Simulation summary

Compound & Symmetry & System & Method & Mean nearest-neighbor separation [angstrom] & Distance between the top and bottom atomic planes of the slab [angstrom] & Smallest interatomic separation [angstrom] \\
\hline
InAuNiSn intermetallic & P3m1 & (11-20) face, 6.3 Å thick film & DFT (PBE) & 2.616 & 4.215 & 2.575 \\
AuCuSn₂ intermetallic & Imm2 & (010) face, 15.8 Å thick film & DFT (PBEsol) & 2.631 & 15.46 & 2.458 \\
(0001) h-magnesium oxide surface & - & 10.6 Å thick film & DFT (PBE) & 2.034 & 8.537 & 2.034 \\
(110) zinc-blende gallium arsenide surface & F-43m & 10.2 Å thick film & r2SCAN meta-GGA & 2.438 & 8.474 & 2.419 \\
(100) As₃BIn₂ surface & Imm2 & 9.8 Å thick film & DFT (PBEsol) & 2.252 & 8.442 & 2.022 \\
magnesium (Mg) & Fm-3m & (001) face, 6.8 Å thick film & DFT (PBE) & 3.119 & 4.302 & 3.119 \\
Mo6C5 & C2/m & (110) surface, 13.2 Å film & r2SCAN meta-GGA & 2.044 & 11.77 & 1.933 \\
AuPb2Sn2 & Aea2 & (100) surface, 6.9 Å film & DFT (PBE) & 2.801 & 5.926 & 2.728 \\
(11-20) Br₃Cl₃CsKPt surface & R3m & 11.2 Å thick film & DFT (PBE) & 2.655 & 10.85 & 2.358 \\
Ni2TlSe2 & I4/mmm & (100) surface, 7.6 Å film & DFT (PBEsol) & 2.514 & 6.151 & 2.240 \\
In3AsSb2 & Imm2 & (010) surface, 13.5 Å film & DFT (PBEsol) & 2.694 & 11.83 & 2.611 \\
NbW₂MoSi₈ (niobium tungsten molybdenum silicide) & Cmmm & (010) face, 7.9 Å thick film & DFT (PBEsol) & 2.524 & 6.424 & 2.494 \\